With PET-OMat-S (machine-learned potential), we obtain for Si3Sb4 (P-43m) a shear modulus (Hill average) of 23.81 GPa, a Young's modulus (Hill average) of 60.39 GPa, an elastic constant C11 of 66.30 GPa, an elastic constant C12 of 32.06 GPa, an elastic constant C44 of 29.69 GPa and a Poisson's ratio (Hill average) of 0.269.

With PET-OMat-S (machine-learned potential), we obtain for Fe2WCSn (P4/mmm) (same cell size and shape as Fe2CrCSn) a shear modulus (Hill average) of 122.6 GPa, a Young's modulus (Hill average) of 320.6 GPa, an elastic constant C11 of 395.0 GPa, an elastic constant C12 of 151.9 GPa, an elastic constant C13 of 184.5 GPa and an elastic constant C33 of 798.5 GPa.